low-density amorphous InGaZnO4 (5.24 g/cm³), O atom (neighbours Ga at 1.89 Å (which has 4 O), In at 2.03 Å (4 O), Zn at 2.09 Å (4 O); 2.01 Å from the defect) at an O vacancy (charge 0; the missing O was bonded to 1 In, 2 Ga and 1 Zn; nearest metals Zn at 1.7 Å, Ga at 1.8 Å, Ga at 1.9 Å, In at 2.5 Å and Zn at 3.7 Å); r2SCAN (remark: such values missed their lab check; a learned potential made the glass; the sign means little, as η is near 1); ¹⁷O quadrupole coupling constant (C_Q): 5.10 MHz; quadrupole asymmetry parameter η: 0.93